compound & symmetry & functional & result & experiment \\
\hline
Cs3BiF6 & Fm-3m & hybrid DFT (HSE06) & electronic dielectric constant 2.18; lowest optical phonon frequency at Γ -85 cm-1; highest Γ-point phonon frequency including LO–TO splitting 460 cm-1 & - \\
UB2O6 & C2/c & DFT (r2SCAN) & electronic dielectric constant 3.21 & - \\
K$_8$Li$_6$Be$_6$GeF$_{30}$ & P3 & DFT (r2SCAN) & electronic dielectric constant 1.83 & - \\
ZnBe(SeCN)$_4$ & P2$_1$ & DFT (r2SCAN) & electronic dielectric constant 3.08; lowest optical phonon frequency at Γ 28 cm-1; highest Γ-point phonon frequency including LO–TO splitting 2213 cm-1 & - \\
Pr$_3$AgO$_6$ & P$\bar{1}$ & DFT (r2SCAN) & electronic dielectric constant 5.29; lowest optical phonon frequency at Γ 66 cm-1; highest Γ-point phonon frequency including LO–TO splitting 638 cm-1; average polar-mode frequency ⟨ω⟩ 104 cm-1 & - \\
Li$_3$TlHgTe$_3$ & Pmm2 & DFT (r2SCAN) & electronic dielectric constant 8.16 & - \\
Li$_2$Ti$_6$O$_{13}$ & C2/m & hybrid DFT (HSE06) & electronic dielectric constant 4.18; lowest optical phonon frequency at Γ 109 cm-1; highest Γ-point phonon frequency including LO–TO splitting 998 cm-1 & - \\
NaB$_3$O$_5$ & I$\bar{4}$2d & DFT (r2SCAN) & electronic dielectric constant 2.03 & - \\
LuCuTe$_2$ & P3m1 & DFT (r2SCAN) & electronic dielectric constant 10.62 & - \\
ScAlCO & P$\bar{3}$m1 & DFT (r2SCAN) & electronic dielectric constant 7.73; min. optical phonon freq. 125 cm-1; highest Γ-point phonon frequency including LO–TO splitting 787 cm-1; largest principal refractive index 2.93; largest principal component of the Born dynamical charge on scandium 4.38 e & - \\
CsLu(CO3)2 & I-4m2 & hybrid DFT (HSE06) & electronic dielectric constant 2.31; lowest optical phonon frequency at Γ 44 cm-1; highest Γ-point phonon frequency including LO–TO splitting 1663 cm-1 & - \\
Ca$_4$Ge$_3$Si$_2$O$_{14}$ & P321 & DFT (r2SCAN) & electronic dielectric constant 3.09; min. optical phonon freq. 51 cm-1; highest Γ-point phonon frequency including LO–TO splitting 1058 cm-1; reciprocal effective permittivity for polarons (1/ε∞ − 1/ε0) 0.271 & - \\
RbK2Ba3P3 & Amm2 & DFT (r2SCAN) & electronic dielectric constant 7.06 & - \\
Li$_3$TlF$_6$ & P$\bar{3}$c1 & DFT (r2SCAN) & electronic dielectric constant 2.35; lowest optical phonon frequency at Γ 49 cm-1; highest Γ-point phonon frequency including LO–TO splitting 566 cm-1 & - \\
Cs$_2$TiS$_3$ & Cmcm & DFT (r2SCAN) & electronic dielectric constant 4.77 & - \\
Ba3ZnO4 & R3m & DFT (r2SCAN) & electronic dielectric constant 3.76; lowest optical phonon frequency at Γ 60 cm-1; highest Γ-point phonon frequency including LO–TO splitting 542 cm-1; average polar-mode frequency ⟨ω⟩ 153 cm-1 & - \\
La$_3$InO$_6$ & Cmc2$_1$ & DFT (r2SCAN) & electronic dielectric constant 4.21; lowest optical phonon frequency at Γ 57 cm-1; highest Γ-point phonon frequency including LO–TO splitting 610 cm-1; average polar-mode frequency ⟨ω⟩ 201 cm-1 & - \\
wurtzite GaSb & P6$_3$mc & HSE06+D3 & electronic dielectric constant 12.42; lowest optical phonon frequency at Γ 40 cm-1; highest Γ-point phonon frequency including LO–TO splitting 247 cm-1 & GaSb (cubic, F-43m): electronic permittivity 14.4 \\
Na$_2$NiP$_2$ & Cmcm & DFT (r2SCAN) & electronic dielectric constant 14.67 & - \\
LiTaO$_2$ & P6$_3$/mmc & DFT (r2SCAN) & electronic dielectric constant 7.37; lowest optical phonon frequency at Γ 54 cm-1; highest Γ-point phonon frequency including LO–TO splitting 720 cm-1 & - \\
BiAsO$_4$ & I4$_1$/amd & DFT (r2SCAN) & electronic dielectric constant 4.41; lowest optical phonon frequency at Γ 66 cm-1; highest Γ-point phonon frequency including LO–TO splitting 895 cm-1 & - \\
IrSi3As3 & Cm & DFT (r2SCAN) & electronic dielectric constant 15.12 & - \\
KCuO2 & Cmcm & hybrid DFT (HSE06) & electronic dielectric constant 3.42; lowest optical phonon frequency at Γ 96 cm-1; highest Γ-point phonon frequency including LO–TO splitting 747 cm-1 & - \\
RbCu$_3$Br$_4$ & I222 & DFT (r2SCAN) & electronic dielectric constant 3.83 & - \\
RbVTeO$_6$ & Ima2 & DFT (r2SCAN) & electronic dielectric constant 4.42 & - \\
BaLa$_2$S$_4$ & I$\bar{4}$2d & DFT (r2SCAN) & electronic dielectric constant 6.59 & - \\
monoclinic As$_2$Se$_3$ & P2$_1$/c & DFT (r2SCAN) & electronic dielectric constant 9.06 & As2Se3 (phase not stated): electronic permittivity 10.5 (along a, 300 K) \\
Rb$_2$CdGe$_4$ & Imm2 & DFT (r2SCAN) & electronic dielectric constant 6.47 & - \\
Rb2BiCl3F2 & P21/m & DFT (r2SCAN) & electronic dielectric constant 2.98 & - \\
CsAgZrSe3 & Cmcm & DFT (r2SCAN) & electronic dielectric constant 8.13 & - \\
Li3BN2 & C2/c & DFT (r2SCAN) & electronic dielectric constant 3.62 & - \\
KPaO$_3$ & Pm$\bar{3}$m & DFT (r2SCAN) & electronic dielectric constant 4.11; lowest optical phonon frequency at Γ 107 cm-1; highest Γ-point phonon frequency including LO–TO splitting 726 cm-1; average polar-mode frequency ⟨ω⟩ 176 cm-1 & - \\